Computed values

Formula, Symmetry, System, Theory, Result
Hf5MoN6, P-62m, "(10-10) surface, 4.6 Å film", r2SCAN+SOC, density of electronic states g(E) within roughly 0.2 eV on either side of the Fermi level 0.645 states/eV per atom
SrMg2Zn2O5, #12, -, DFT-r2SCAN, formation energy -2.35 eV per atom
RhPt2CuAl8, #89, "substitutional Ni impurity at the Pt site (NiPt) (next to 8 Al and 2 Cu), 1 out of 4", DFT-r2SCAN, density of electronic states g(E) within roughly 0.4 eV on either side of the Fermi level 0.404 states/eV per atom
(10-11)-oriented AlB2-type yttrium diboride surface, -, film 11.4 angstroms in thickness, r2SCAN+D3(BJ), vacuum work function 3.19 eV